Ca5Al2Bi6 (space group Pbam) was studied in r2SCAN+rVV10, Reuss's bound at 300 K, where its vdW-corrected r2SCAN Reuss bound on the bulk modulus at T = 300 K equals 36.1 GPa.
Within r2SCAN+rVV10, Reuss's bound at 300 K, AgInSeS (space group Cc, no. 9) is found to have a vdW-corrected r2SCAN Reuss bound on the bulk modulus at T = 300 K of 51.8 GPa.
Within r2SCAN+rVV10, Reuss's bound at 300 K, t-Te is found to have a vdW-corrected r2SCAN Reuss bound on the bulk modulus at T = 300 K of 17.3 GPa. Experiment gives Te (P3121) a bulk modulus of 24 GPa.
Within r2SCAN+rVV10, Reuss's bound at 300 K, Ba5Bi3 (space group P63/mcm, no. 193) is found to have a vdW-corrected r2SCAN Reuss bound on the bulk modulus at T = 300 K of 23.3 GPa.
LaLuAl4 (space group R-3m, no. 166) was studied in r2SCAN+rVV10, Reuss's bound at 300 K, where its vdW-corrected r2SCAN Reuss bound on the bulk modulus at T = 300 K equals 77.1 GPa.
CaGeSe2 (space group Pm, no. 6) was studied in r2SCAN+rVV10, Reuss's bound at 300 K, where its vdW-corrected r2SCAN Reuss bound on the bulk modulus at T = 300 K equals 41.5 GPa.
Within r2SCAN+rVV10, Reuss's bound at 300 K, Sc4GeTe4 (space group C2/m, no. 12) is found to have a vdW-corrected r2SCAN Reuss bound on the bulk modulus at T = 300 K of 48.7 GPa.
ScInTe3 (space group R3m) was studied in r2SCAN+rVV10, Reuss's bound at 300 K, where its vdW-corrected r2SCAN Reuss bound on the bulk modulus at T = 300 K equals 27.2 GPa.